formula, symmetry, case, method, mean atomic volume [Å³/atom]
MoLiP2O8, P21/c, -, CHGNet 0.3.0 (machine-learned potential), 12.7
Ti2CaPbO6, R3m, biaxially strained by -2% in the (0001) plane, PBEsol, 11.6